Simulation summary

Crystal	Symmetry	Method	Remark	Enthalpy of formation [eV/atom]
Ruddlesden–Popper TiLaNaO4	-	r²SCAN	-	-3.2
AsTaO4	I41/a	LDA	doubtful: it includes the strain energy of another functional's geometry	-2.3